DFT results

Sr7Cu16GaO24 (P1) by r²SCAN+U (remark: the magnetic order is undecided) → magnetic moment 0.02 μB/atom
ZnP (Pbca) by r²SCAN+rVV10 → magnetic moment 0.00 μB/atom
Sr$_{2}$Mn$_{2}$O$_{5}$ (Pbam, No. 55) by DFT-r2SCAN → magnetic moment 0.00 μB/atom
Rb2Pb2Se3 (C2/c) by r²SCAN+rVV10 → magnetic moment 0.00 μB/atom
Fe$_{3}$Co$_{2}$ (I4/mmm, No. 139) by DFT-r2SCAN → magnetic moment 2.47 μB/atom
Al$_{4}$SiC$_{4}$ (P6$_{3}$mc, No. 186) by DFT-HSE06 → magnetic moment 0.00 μB/atom
K$_{2}$HgTe$_{2}$ (Ibam, No. 72) by r²SCAN+rVV10 → magnetic moment 0.00 μB/atom
rock-salt MgSe (Fm$\bar{3}$m, No. 225) by DFT-HSE06 → magnetic moment 0.00 μB/atom